First-principles data

At the DD-PBE0 on HSE06 geometries level, the complex formed by a Cd dopant on a Ga site and an In dopant on a Ga site in wurtzite gallium mononitride (charge +1, spin 1, about C1 symmetry, nucleus: Ga with 4 N at 1.93 to 1.96 Å, 1.96 Å from the atom with the most spin) shows a quadrupole coupling eQVzz/h of ⁶⁹Ga of 12.9 MHz and a net spin on the atom (in its Voronoi cell) of -0.002 electrons.